First-principles data

HSE06 hybrid DFT run on wurtzite BeO finished: mean electron mass = 0.58 m_e
PET-MAD-S 1.6 (machine-learned potential) run on W2ZrC2 [Immm, no. 71] finished: shear modulus (Hill average) = 114.0 GPa, Young's modulus (Hill average) = 294.3 GPa, Poisson's ratio (Hill average) = 0.291, longitudinal speed of sound in a polycrystal = 5.571 km/s, transverse speed of sound in a polycrystal = 3.025 km/s, elastic Debye temperature = 428.8 K
GW (G0W0 from PBE) run on Cd2MgS3 [P3m1, no. 156] finished: calculated smallest direct gap = 2.600 eV
vdW-DF3-opt2 run on NbTe2 [P63/mmc], -1% biaxial strain in the (0001) plane finished: density of states within about 0.4 eV of the Fermi level = 0.670 states/eV per atom
r2SCAN meta-GGA run on Au4Pt4Zr [I4/mmm, no. 139], +1.5% shear strain between [100] and [001] finished: density of states within about 0.2 eV of the Fermi level = 0.247 states/eV per atom, energy relative to the unstrained cell = 0.775 meV/atom, shear stress = 0.973 GPa
DFT-LDA run on NiBaBr6 [R-3m, no. 166] finished: energy of formation = -1.41 eV/atom
HSE12s run on SnCd2Pb2Se5 [P-1, no. 2], P-1 order with 60% unlike pairs (remark: doubtful: it includes the strain energy of another functional's geometry) finished: energy relative to the C2/m order = -10.08 meV/atom
DFT-LDA run on TaAlGe [Cmcm] finished: density of states within about 0.2 eV of the Fermi level = 0.282 states/eV per atom
PET-OMat-S (machine-learned potential) run on Co3PdNi4 [Pmm2] finished: shear modulus (Hill average) = 87.66 GPa, Young's modulus (Hill average) = 225.3 GPa, Poisson's ratio (Hill average) = 0.285, longitudinal speed of sound in a polycrystal = 5.566 km/s, transverse speed of sound in a polycrystal = 3.052 km/s, elastic Debye temperature = 449.8 K
HSEsol run on Al4Ni5W [P4/mmm, no. 123] finished: volume = 11.7 Å³/atom
SevenNet-l3i5 (machine-learned potential) run on AuCuAg12 [Cmmm, no. 65], +1% uniaxial strain along [100], other dimensions held finished: energy relative to the unstrained cell = 0.641 meV/atom, uniaxial stress, positive in tension = 1.153 GPa
r2SCAN-L run on ordered Mg0.5Cd0.5Se [Amm2, no. 38] (remark: doubtful) finished: hole mass (harmonic mean over directions) = 0.756 m_e